Simulation summary

Crystal, Case, Functional, Remark, min. Si-N bond distance [angstrom], Longest Si–N bond [angstrom], Interatomic distance of the Si-C bond (substrate to adsorbate) [angstrom]
bare β-Si3N4(0001), "surface Si atom (bonded to 3 N, and to C of the adsorbate; 0.2 Å below the adsorbate-free surface's top heavy atom; one of 3 alike) beside reacted InMe3 (split into In (on N) and 3 × CH3 (on Si)), coverage 0.67 per nm²", r2SCAN+rVV10, "the surface is metastable, as it has a lower form; other products may be lower", 1.71, 1.79, 1.87